Fe2VO4(AsO4) [Amm2] by r2SCAN+U => density 4.28 g/cm3, energy above the convex hull of competing phases 6 meV/atom
CuP2O6 [C2/c] by r2SCAN+U+rVV10 => heat of formation -2.06 eV atom⁻¹